crystalline Hf3Cd on amorphous Al2O3 with 7 O/nm² between them / r2SCAN with HSE06 band edges (remark: a learned potential made the glass; doubtful) / hole barrier: 5.001 eV
P63/mmc Hf(10-11) on Pnnm FeSe2(001) / r2SCAN+rVV10 (remark: this method failed a lab check: work of separation) / work of separation: 3.46 J/m²